Simulation summary

Ag3I2ClBr6 (#12) was studied in LDA (remark: doubtful: it includes the strain energy of another functional's geometry), where its formation energy equals -0.4 eV per atom.
LuCuTe2 (#166) was studied in HSE06, where its formation energy equals -0.9 eV per atom.
Within HSE06, YRh2GaGe (P4/nmm) (remark: doubtful: it includes the strain energy of another functional's geometry) is found to have a formation energy of -1.1 eV per atom.
Within LDA, GaAl2Cu3Se6 (#5) (remark: doubtful: it includes the strain energy of another functional's geometry) is found to have a formation energy of -0.5 eV per atom.
Within OFR2, Al5CuAgCo (#156) is found to have a formation energy of -0.2 eV per atom.
Within PBEsol, Zn2Mn2HgSTe4 (#1) is found to have a formation energy of -0.2 eV per atom.
Within MACE-MPA-0 (machine-learned potential), C3H7AsO2 (#2) (remark: doubtful: it includes the strain energy of another functional's geometry) is found to have a formation energy of -0.4 eV per atom.
Within r2SCAN, B4N3As (#38) is found to have a formation energy of -0.3 eV per atom.